Within r2SCAN, InAl3AsSb3 [Pmm2] is found to have an atomic volume of 29.0 Å³ per atom.

hexagonal TiB₂ (uniaxial strain ∥ [112̄0]: +3.6%) was studied in rSCAN, where its calculated band gap E_g equals 0.00 eV. Experiment gives unstrained TiB2 (P6/mmm) a band gap of 0 eV (a metal, no gap).

Within PBEsol+DMFT, TaMoN [P4/nmm, no. 129] (pressure: 3 GPa) is found to have a maximum long-time d-shell magnetic moment in the paramagnetic phase of 0.036 Bohr magnetons, a largest equal-time local magnetic moment of any d shell of 1.708 Bohr magnetons and a mass enhancement m*/m of 1.050.

PtTi [P4/mmm] was studied in RPA@r²SCAN (remark: doubtful: it includes the strain energy of another functional's geometry), where its formation enthalpy equals -0.91 eV per atom.

Within PBEsol, Ga2B4As3Sb3 [P3m1] is found to have an atomic volume of 18.7 Å³ per atom.

IrRh₇ [Fm3̄m, no. 225] was studied in mBEEF, where its atomic volume equals 13.5 Å³ per atom.

VTeS [P2/m, no. 10] (opposite spins on successive (010) layers) was studied in HSE06+D3(BJ), where its atomic volume equals 19.9 Å³ per atom.

CaB₄O₇ [Cmcm, no. 63] was studied in PBEsol, where its hole effective mass m_h* harmonically averaged over directions equals 2.724 m_0, its VRH shear modulus G equals 112.5 GPa, its E_VRH equals 282.4 GPa, its ν_H equals 0.255 and its isotropic aggregate V_P equals 10.22 km s⁻¹.

V [Im3̄m, no. 229] was studied in HSE06, where its electronic density of states near the Fermi level (within about 0.2 eV) equals 1.302 states/eV per atom and its average band velocity magnitude at E_F equals 5.289 10⁵ m/s.

LaTi₂FeN [P4/mmm, no. 123] (pressure: 3 GPa) was studied in PBEsol, where its calculated band gap E_g equals 0.00 eV.

LiNbRhGa [F4̄3m, no. 216] was studied in r2SCAN, where its elastic constant C44 equals 119.8 GPa, its ν_H equals 0.287, its isotropic aggregate V_P equals 5.861 km s⁻¹, its S-wave velocity of the polycrystalline material equals 3.206 km s⁻¹ and its Debye temperature from elastic constants equals 439.7 K.

Mg₂Au₂Ga [P4/mbm, no. 127] was studied in PBEsol, where its formation enthalpy equals -0.45 eV per atom.

WAg2Ni2 [C2/m] (-1% biaxial strain in the (001) plane) was studied in r2SCAN, where its electronic density of states near the Fermi level (within about 0.2 eV) equals 0.387 states/eV per atom.

Mg₅Ni₃O₈ [R3̄m, no. 166] (UUD spin structure) was studied in B3LYP, where its net magnetic moment μ equals 0.12 μB/atom.

Pt3Ir2Co5 [P3m1] was studied in PET-OMat-S (machine-learned potential), where its formation enthalpy equals 0.06 eV per atom.

Rh₂NiAl₄ [R3̄m, no. 166] (-4.5% (0001) biaxial strain) was studied in r2SCAN, where its relative change in the (0001) interplanar spacing equals 4.632 %.

L12 TiPt3 [Pm-3m] (-3% uniaxial strain along [110]) was studied in PBEsol+D3(BJ), where its average band velocity magnitude at E_F equals 2.616 10⁵ m/s, its energy difference ΔE with respect to the unstrained lattice equals 17.95 meV atom⁻¹ and its σ (uniaxial, tension positive) equals -14.11 GPa.

Within r²SCAN+D3(BJ), BaHg₂Bi₄ [Cmmm, no. 65] is found to have an atomic volume of 31.7 Å³ per atom.

MgSn₂Cl₆ [C2/m, no. 12] was studied in rVV10, where its formation enthalpy equals -1.51 eV per atom.

In₂Al₄P₃Sb₃ [P3m1, no. 156] was studied in HSE06, where its calculated minimum direct band gap equals 0.278 eV.

Within HSE06, K₂HgSiTe₄ [I4̄2m, no. 121] is found to have a formation enthalpy of -0.63 eV per atom.

Ta2VFe3 [R-3m] (+1.5% biaxial strain in the (0001) plane) was studied in PBEsol, where its atomic volume equals 13.1 Å³ per atom.

Pb₄Sn₂S₃Te₃ [P3m1, no. 156] was studied in PBEsol, where its formation enthalpy equals -0.42 eV per atom.

AsGaO₂S [P4mm, no. 99] was studied in PBEsol, where its formation enthalpy equals -1.06 eV per atom.